Calculated properties

[SevenNet-0 (machine-learned potential)] monoclinic Ti6C5Se [No. 12]: compression modulus = 211 GPa
[GGA-PBEsol] CdZn4SeTe4 [Imm2]: min. optical phonon freq. at Γ (imag. as negative) = 40.11 cm⁻¹